DFT results

one-shot HSE06 on r2SCAN+rVV10 orbitals and geometries run on t-Hf0.5Zr0.5O2 (001) slab in vacuum (P42/nmc, 6 cation layers), indexed on a 3.6 × 3.6 × 5.2 Å cell, Hf and Zr in alternate planes, with 1 HF taken up on each face per 26 Å² cell (remark: not checked against measurements; the film left that phase as it relaxed, and what it became depends on the search; sensitive to the arrangement of H; the k-mesh can miss a band edge) finished: IE (higher-E_vac face) = 8.66 eV, E_vac − E_VBM at the surface with the lower E_vac = 8.52 eV, electron affinity (E_vac − EC), higher-E_vac face = 2.93 eV, χ (surface with lower E_vac) = 2.79 eV